Computed values

According to rev-vdW-DF2, TMCS on bare Mo(110) (coverage 0.89 per nm², reacted: split into SiC3H9 (on Mo) and Cl (on Mo), 1 Si-Cl bond opened) (remark: the same calculation in r2SCAN+rVV10 missed its lab check; other products may be lower) has an energy of reactive adsorption from the gas phase, negative for exothermic adsorption of -2.35 eV.
According to vdW-DF2, MeSO3H adsorbed on bare Co(0001) (coverage 1.19 per nm², reacted: split into CH3SO2 (on Co) and OH (on Co), 1 S-O bond opened) (remark: the same calculation in r2SCAN+rVV10 missed its lab check; other products may be lower) has an energy of reactive adsorption from the gas phase, negative for exothermic adsorption of -1.92 eV.
According to RPBE-D3//r2SCAN+rVV10, CO2/Si(111):CH3, with each top-layer Si bonded to a single CH3 (coverage 0.87 per nm², reacted: C2H3O2 (with CH3 from the surface, on Si)) (remark: not checked against measurements; other products may be lower) has an energy of reactive adsorption from the gas phase, negative for exothermic adsorption of -0.22 eV.
At the rev-vdW-DF2 level, Ti(NMe2)4 adsorbed on bare W(110) (coverage 0.88 per nm², reacted: split into TiC8H23N4 (on W) and H (on W), 2 C-H bonds opened and 1 Ti-H bond formed) (remark: the same calculation in r2SCAN+rVV10 missed its lab check; other products may be lower) shows an energy of reactive adsorption from the gas phase, negative for exothermic adsorption of -4.23 eV.
At the rev-vdW-DF2 level, COS adsorbed on bare NiAl(110) (coverage 1.08 per nm², reacted: split into CO (on Ni) and S (on Al and Ni), 1 S-C bond opened) (remark: the same calculation in r2SCAN+rVV10 missed its lab check; other products may be lower) shows an energy of reactive adsorption from the gas phase, negative for exothermic adsorption of -2.43 eV.
According to HSE06-D3//r2SCAN+rVV10, ClF3 adsorbed on β-Si3N4(0001) with 6.0 NH2 and 6.0 NH per nm² (coverage 0.67 per nm², reacted: split into F2Cl (unbound) and F (on N), 1 Cl-F bond opened) (remark: not checked against measurements; other products may be lower) has an energy of reactive adsorption from the gas phase, negative for exothermic adsorption of -1.98 eV.
At the r2SCAN+rVV10 level, the SiCl4/NiSi(010) adsorption system, bare substrate, Pnma axes with b < a and b < c (coverage 0.89 per nm², reacted: split into SiCl3 (on Ni and Si) and Cl (on Si), 1 Si-Cl bond opened) (remark: not checked against measurements; the thin slab distorts; the surface is metastable, as it has a lower form; other products may be lower) shows an energy of reactive adsorption from the gas phase, negative for exothermic adsorption of -2.17 eV.
At the ωB97M-V//r2SCAN+rVV10 level, NH2 adsorbed on Ge(100)-(2×1) with one OH and one H per dimer, all OH on the same side of the row (coverage 0.78 per nm², reacted: NH3 (with H from the surface, unbound)) (remark: not checked against measurements; other products may be lower) shows an energy of reactive adsorption from the gas phase, negative for exothermic adsorption of -2.25 eV.